1. CoGe4Mn2RuY2 [C222, orthorhombic]: MVS near-Fermi-level density of states (DOS, window half-width ≈ 0.2 eV) 0.522 states/eV per atom, electron spin polarization in an energy window around E_F -25.16 %, maximum spin magnetic moment on a single atom 3.576 Bohr magnetons
2. NaLiO2 [P-6m2]: r2SCAN meta-GGA volume per atom 10.9 Å^3/atom
3. LaSc4P4As [Imm2]: r2SCAN meta-GGA near-Fermi-level density of states (DOS, window half-width ≈ 0.4 eV) 0.118 states/eV per atom, highest phonon frequency at q = 0 for the cell used in the calculation 349.9 cm-1, ΔH_mix relative to La5P4As (Immm) and Sc5P4As (Immm) 82.93 meV per atom
4. MoW3O6 [R3]: GGA-PBEsol bulk modulus B_0 311 GPa
5. KNCO [R3m]: WC enthalpy of formation -1.02 eV atom⁻¹
6. IrMgZn2 [I4/mmm, tetragonal]: WC+SOC near-Fermi-level density of states (DOS, window half-width ≈ 0.2 eV) 0.364 states/eV per atom, ⟨v_F⟩ 6.457 10⁵ m/s
7. AuBr4K5 [C2/m, monoclinic], in the K5AuCl4 lattice: r2SCAN meta-GGA minimum optical phonon frequency ω_min at the Γ point (imaginary modes negative) 40.23 cm-1, average electronic part of the relative permittivity 2.861, isotropically averaged refractive index n(λ → ∞) 1.692
8. HgS2TeZn2 [P3m1, trigonal]: HISS theoretical E_g^dir 0.397 eV, hole effective mass m_h* harmonically averaged over directions 0.237 m₀
9. Cu2GeSiSr [I4mm, tetragonal]: r2SCAN meta-GGA enthalpy of formation -0.39 eV atom⁻¹
10. CGe3Pb4 [P-4m2, tetragonal]: HSE06 hybrid DFT volume per atom 28.1 Å^3/atom
11. Al5Rh4Ru [P4/m, tetragonal]: DFT-LDA theoretical band-gap energy 0.00 eV
12. β-Al2O5Ti, ε_biax = -0.75% in the (100) plane: rigid-ion Morse (force field) (remark: doubtful: it relaxed to a cell whose proportions differ from the given one's by over 8%) elastic strain energy 0.746 meV per atom, mean in-plane stress (negative in compression) -1.616 GPa
13. AlCTi3 [Pm-3m, cubic]: HSE06 hybrid DFT theoretical band-gap energy 0.00 eV
14. PtRu [Pmma, orthorhombic]: r2SCAN meta-GGA volume per atom 14.4 Å^3/atom
15. CaSiSeO6 [P312]: AFQMC E_coh 4.996 eV atom⁻¹
16. CdHgZn2Te4 [Cm], +2% uniaxial strain along [100]: DFT-LDA volume per atom 30.6 Å^3/atom